1. an O vacancy in a stack of monoclinic HfO2(010) between TiN(001) electrodes with 7.5 more O per nm², 9.6 Å from the electrode's outer plane at interface 1, in the monoclinic HfO2, at a site bonded to 4 Hf, 9.4×10¹³ per cm²: r2SCAN (remark: one site in one model; another charge is nearly as low) charge state at the electrode Fermi level 1 e, Bader electron transfer from the defect to the electrode 0.35, shortest Hf···Hf distance across the vacancy site 3.54 Å
2. magnesium monoxide, Li_Mg–V_Mg pair, charge -1, spin 1, about C2v symmetry, nucleus: O with 4 Mg at 2.10 to 2.20 Å and 1 Li at 2.22 Å, with the most spin, mean of 2 alike: HSE06 local p-channel spin population (PAW-sphere projection) 0.646 electrons
3. 6-coordinate surface site on α-AlF3(01-12), reaction AlBr3* → Al vacancy + AlBr3(g) at a top Al atom (originally bonded to 6 F), 1.92 nm² supercell: ωB97M-V//r2SCAN+rVV10 (remark: not checked against measurements; a state may be metastable) energy cost of releasing the etch product from the surface into the gas phase 3.25 eV
4. bare GaSb(110), etch step *SbH + HCl(g) → Cl (on 1 Ga) + *SbH-H (HCl splitting its H-Cl bond; once the site has reacted with 1 HCl), 1.58 nm² cell: r2SCAN+rVV10 zero-point energy term ΔZPE in the reaction barrier from the adsorbed state -0.09 eV, change in zero-point energy from the separated reactants to the transition state -0.06 eV, zero-point energy correction to the adsorption energy prior to reaction 0.03 eV, ZPE correction to the reaction energy (separated reactants → product) 0.01 eV
5. InGaZnO4 (amorphous), O atom (neighbours Ga at 1.84 Å (which has 4 O), Zn at 1.91 Å (4 O), Zn at 1.91 Å (4 O); 3.47 Å from the defect) at an O vacancy with one H 4.1 Å away (charge -1; as H on metal; the missing O was bonded to 2 Ga and 1 Zn; the metals nearest to the vacant site are In at 2.0 Å, In at 2.1 Å, In at 2.4 Å, Ga at 2.8 Å and Ga at 3.5 Å): r2SCAN (remark: not checked against measurements; a learned potential made the glass; it may ionize in a larger cell; metals trap two of the electrons, and in HSE06 such forms are almost never as stable as charge +1; without the cell's charged background, about 0.2 eV higher per unit of positive charge; with the core hole its sign may differ) ΔEB(O 1s, initial state) with respect to the pristine-film O average -0.49 eV, O 1s BE shift (initial state only, same atom, defective minus pristine) -0.95 eV
6. W atom dissolved interstitially in amorphous LaAlO3, defect charge +4, EF at mid-gap, mean over cells (lowest-energy site in each): r2SCAN (remark: not checked against measurements; a learned potential made the glass) solution energy with respect to elemental bulk W 1.62 eV, E_sol (ref. free W atom) -6.30 eV
7. ordered GeSe0.75S0.25 in P-1, Bi_Se, chemically ordered alloy, 2i site, 3 Ge neighbors, mean bond length 2.57 Å: HSE06 (remark: spin-orbit coupling matters here, and is left out; may be too deep; a charge may not be stable; not checked against measurements) acceptor level (0/-1) above Ev 0.48 eV, acceptor level (0/-1) below Ec 0.99 eV
8. uncoated rutile-phase TiO2(110), ordered monolayer of the phosphonic acid C11H23O3P (R-PO(OH)2 → RPO3H* + H*, R = undec-10-enyl, H* on a surface anion), 5.23 molecules/nm², 2 per cell: rev-vdW-DF2 (remark: sensitive to the slab's thickness; not every molecule is bonded to the surface; protons moved, so the layer isn't quite the equation's product) number of gauche defects in the tails 0 per cell, average number of bonds between adsorbate and surface, Nb 1 per molecule, average O–Ti bond length (molecule–surface) 2.08 Å
9. solid V(S2CNEt2)2O, molecular crystal, space group P21/c, 4 formula units per primitive cell: PBE0-D4//rev-vdW-DF2 (remark: the same calculation in rev-vdW-DF2 missed its lab check on differences between like compounds) E_sub (no ZPE or thermal corrections) 160.5 kJ mol⁻¹, sublimation enthalpy at 298 K, estimated as the static lattice energy magnitude minus 2RT 155.6 kJ mol⁻¹, change in D4 dispersion energy on sublimation (static, gas minus crystal) 145.3 kJ mol⁻¹
10. CoCp(CO)2 adsorbed on bare β-Si3N4(0001), coverage 0.67 per nm², intact: r2SCAN+rVV10 (remark: the surface is metastable, as it has a lower form) shortest bond from adsorbate Co to surface Si 2.19 Å, shortest bond from adsorbate O to surface Si 1.69 Å, shortest bond from adsorbate C to surface N 1.34 Å, largest C-O bond length change, adsorbed minus free molecule 0.220 Å, largest Co-C bond length change, adsorbed minus free molecule 0.166 Å, maximum change in C–C bond length upon adsorption -0.014 Å
11. a-In-Ga-O (cation ratio In:Ga = 1:1), O atom (neighbours Ga at 1.88 Å (which has 4 O), In at 2.08 Å (5 O), In at 2.18 Å (5 O)), defect-free, melt-quenched sample 6, broadened by 1 eV, energy scale aligned to the experimental peak of ZnO: r2SCAN with a full core hole (remark: such values missed their lab check; a learned potential made the glass) rising-edge energy at 0.25 Mb in the O K-edge absorption spectrum 532.21 eV, center of gravity of the O K-edge absorption from 528 to 548 eV 538.40 eV, position of the 1st of 2 absorption peaks at the O K edge 533.7 eV, O K-edge absorption peak energy (2nd of 2 peaks) 538.7 eV
12. 4H-SiC (P63mc) with Cd on 2.78% of the C sites (1.3×10²¹ cm⁻³), periodic array of neutral dopants, site beside 4 Si (hexagonal), at the undoped r2SCAN lattice, site symmetry 3m, no spin-orbit coupling: LAK on r2SCAN geometries (remark: not checked against measurements; another form is close in energy, and other methods may prefer it) calculated average energy above EV of the second-lowest minority-spin defect band in the gap 2.17 eV, calculated lower band edge of the second-lowest minority-channel impurity band in the gap above EV 1.83 eV, calculated second-lowest minority-spin in-gap impurity band, top above E_VBM 2.83 eV, filling of the second-lowest spin-minority impurity band within the gap 80 %, cadmium fraction of the 2nd-lowest minority-spin impurity band in the gap 30 %, contribution from atoms neighbouring the Cd impurity to the second-lowest-lying minority-spin defect band in the gap 31 %